Crystal & Symmetry & Case & Method & Remark & Result \\
\hline
Hf4CuP & P4/mcc & (101) surface, 6.0 Å film & r²SCAN & - & computed VBM–CBM gap 0.00 eV \\
AuCuIr2Ba4 & Pm, #6 & - & PET-OMat-S (machine-learned potential) & - & V/N 37.9 Å³ per atom \\
Fe5Co & P-3m1 & (11-20) surface, 7.9 Å film & HSE12s & - & electronic DOS in a window of about ±0.2 eV centered on the Fermi energy 0.271 states/eV per atom; spin polarization near the Fermi level -1.05 %; largest atomic spin magnetic moment 3.328 μB \\
Pb5Se2Te3 & Fmmm & Au substituting for Pb (next to 5 Se and 1 Te), 1 in 15 & GGA-PBEsol & doubtful & substitution energy E_sub 1.93 eV \\
SnPd2Y & P63/mmc, #194 & (10-10) facet, 11.8 Å thick film & r²SCAN & - & average distance from each atom to its closest neighbor 2.727 Å; film thickness measured between the outermost atomic centers 10.20 Å; shortest interatomic distance d_min 2.638 Å \\
Ga4PAs2Sb & Pm, #6 & neutral Ga vacancy (next to 3 As and 1 Sb), 32 atoms per supercell & HSE & - & computed largest energy gap near the Fermi level 0.302 eV; computed energy gap between occupied and unoccupied states 0.000 eV \\
Sn3Rh2RuMg3 & P-62m, #189 & (10-10) facet, 13.0 Å thick film & HSE & - & computed VBM–CBM gap 0.00 eV \\
CeBaN2 & P63/mmc, #194 & - & HISS & - & computed VBM–CBM gap 1.82 eV \\
GaB4As5 & Imm2, #44 & (100) facet, 6.9 Å thick film & PET-OMat-S (machine-learned potential) & - & surface energy 0.99 J/m2 \\
Hf2PSe2 & R-3m, #166 & nanosheet, 2 monolayers & DFT-LDA & doubtful & WF 5.51 eV \\
SnSrK2Br6 & R3, #146 & neutral Br vacancy (site 2 of 2), 30 atoms per supercell & r²SCAN+D3(BJ) & - & net spin magnetic moment per cell 1 μB; largest atomic spin magnetic moment 0.357 μB \\
TaZr4C4 & I4/m, #87 & (100) facet, 10.9 Å thick film & HSE & doubtful: it includes the strain energy of another functional's geometry & surface energy 2.42 J/m2 \\
Al6Cu2IrRu3 & P4mm, #99 & neutral Ru-on-Al antisite (site 4 of 6), 48 atoms per supercell, pure elements as reference & MACE-MPA-0 (machine-learned potential) & - & formation enthalpy 1.68 eV \\
PbInAu4Sb2 & Fmmm, #69 & - & WC & - & computed VBM–CBM gap 0.00 eV \\
Ca2RuSi2 & C2/m & (010) surface, 8.5 Å film & r²SCAN+rVV10 & doubtful: it includes the strain energy of another functional's geometry & surface energy 1.44 J/m2 \\
BeGeSb2 & I-42d & - & PET-OMat-S (machine-learned potential) & - & E_f 0.04 eV atom⁻¹ \\
Al4AgTi3 & P2/m, #10 & W at the Ti position (next to 8 Al and 4 Ti), 8.33% W doping & HSE & - & electronic DOS in a window of about ±0.4 eV centered on the Fermi energy 0.456 states/eV per atom \\
Zn7CdSe2Te6 & Pmm2, #25 & - & vdW-DF-C09 & - & computed largest energy gap near the Fermi level 0.990 eV; computed energy gap between occupied and unoccupied states 0.990 eV \\
BiIn & P4/nmm, #129 & (101) facet, 13.8 Å thick film & GGA-PBEsol & doubtful & electronic DOS in a window of about ±0.2 eV centered on the Fermi energy 0.356 states/eV per atom \\
La2BiS & R-3m & Ba substituting for La, 1 in 14 & r²SCAN+D3(BJ)-ATM+SOC & - & electronic DOS in a window of about ±0.4 eV centered on the Fermi energy 0.443 states/eV per atom \\
Ga2Te4S & C2/m, #12 & - & rev-vdW-DF2 & - & VRH shear modulus G 14.49 GPa; Hill Young's modulus EH 35.75 GPa; maximum phonon frequency at Γ (simulation cell) 242.6 1/cm; Hill-averaged Poisson ratio 0.234 \\
In2CuAuTe4 & Fmm2, #42 & - & GGA-PBEsol & - & V/N 31.1 Å³ per atom \\
Ga10NiCe2 & I4/mmm, #139 & neutral C interstitial, 26 atoms per supercell & GGA-PBEsol & - & maximum atomic displacement in the host lattice 0.234 Å \\
ULi2Te3 & C2/m, #12 & (010) facet, 12.7 Å thick film & r²SCAN & - & magnetic moment 0.33 Bohr magnetons per atom \\